crystal  space group  theory  volume [Å^3/atom]
ordered Cd0.25Hg0.75F2  Pm  DFT (r2SCAN)  12.7
VTiB4  P6/mmm  DFT-PBEsol  8.0